DFT results

Formula & System & Method & Remark & Computed mean energy of the minority-spin Ga p level in the gap (above the valence band edge) [eV] & Computed bottom of the minority-spin Ga p level in the gap (above the valence band edge) [eV] & Computed top of the minority-spin Ga p level in the gap (above the valence band edge) [eV] & Filling of the minority-spin Ga p level in the gap [%] & Share on Ga of the minority-spin Ga p level in the gap [%] \\
\hline
zinc-blende SiC (3C, F-43m) with 3.7% Ga substitution on the C sublattice (1.8×10²¹ dopants/cm³) & periodic neutral impurities, r2SCAN lattice of the undoped host, spin-orbit coupling neglected & TASK on r²SCAN geometries & not checked against measurements; the valence band edge is ill-defined & 1.16 & 0.23 & 1.81 & 70 & 32 \\
zinc-blende SiC (3C, F-43m) with 3.12% Ga substitution on the C sublattice (1.5×10²¹ dopants/cm³) & periodic neutral impurities, r2SCAN lattice of the undoped host, spin-orbit coupling neglected & LAK on r²SCAN geometries & not checked against measurements; the valence band edge is ill-defined & 1.13 & 0.81 & 1.38 & 67 & 30 \\